Computed values

With r2SCAN, we obtain for ReAlSi (P4/nmm) a magnetic moment of 0.00 μ_B/atom. Calculations on Na3Ag3Bi2 (R-3m) with r2SCAN+rVV10 yield a magnetic moment of 0.00 μ_B/atom. With PBE, we obtain for ThGa2 (P4/nmm) a magnetic moment of 0.00 μ_B/atom. Calculations on Rb2LaBrF4 (P4/mmm) with r2SCAN+D3 yield a magnetic moment of 0.00 μ_B/atom. Calculations on Li3AlSe3 (P3m1) with r2SCAN yield a magnetic moment of 0.00 μ_B/atom. With r2SCAN, we obtain for MgPt2Au (P4/nmm) a magnetic moment of 0.00 μ_B/atom. Calculations on Ni5CuGe2 (P4/mmm) with r2SCAN yield a magnetic moment of 0.00 μ_B/atom. Calculations on Cd2Ta2O7 (Fd-3m) with r2SCAN yield a magnetic moment of 0.00 μ_B/atom.